First-principles data

α-titanium(III) chloride [R-3, No. 148]; rev-vdW-DF2; a: 5.952 Å; c: 17.43 Å; density: 2.873 g cm⁻³; mean nearest-neighbor separation: 2.412 Å; mean interlayer spacing ⟨d⟩: 5.811 Å [experiment: a = 6.12, c = 17.5 Å (α, 298 K), density 2.66 g/cm³ (α, 293 K, pycnometry)]
Pb5STeSe3 [Imm2, No. 44]; SevenNet-l3i5 (machine-learned potential); formation enthalpy: -0.5 eV atom⁻¹
Bi2SrO6 [P63/mcm, No. 193], neutral missing Bi atom (VBi), 36-atom cell; optB86b-vdW; total spin moment ms of the cell: 5 Bohr magnetons; largest atomic spin magnetic moment: 0.684 Bohr magnetons
TaHf2Mg3N6 [C2/m, No. 12], neutral O at an interstitial site (O_{i}), 36-atom cell, from the pure elements; r2SCAN meta-GGA; E_form: -0.3 eV
IrTiSi [Pnma, No. 62], substitutional Co impurity at the Ti site (CoTi), 1 in 8; r2SCAN meta-GGA; electronic density of states near the Fermi level (within about 0.4 eV): 0.552 states/eV per atom; spin polarisation of the electronic states near the Fermi level: 6.43 %; total spin moment ms of the cell: 1.764 Bohr magnetons; largest atomic spin magnetic moment: 1.719 Bohr magnetons
Ni4PtLa2Sb3 [C222, No. 21], substitutional Cd impurity at the Sb site (CdSb) (5-fold site), 1 in 9; DFT (PBEsol); ΔE_sub: 1.8 eV
AuSrAs [P-6m2, No. 187], (11-20) surface, 6.7 Å film; r2SCAN+SOC; workfunction: 3.9 eV
Sr2Zn3O5 [Immm], (010) surface, 8.4 Å film; HSE12s; valence band maximum below the vacuum level: 5.4 eV